Computed values

W(N(CH3)2) adsorbed on Si-terminated tetragonal WSi2(112) by rev-vdW-DF2 => shortest bond from adsorbate W to surface Si 2.51 Å, shortest bond from adsorbate W to surface W 3.25 Å, W-N bond length within the adsorbate 1.95 Å, longest C-N bond length within the adsorbate 1.46 Å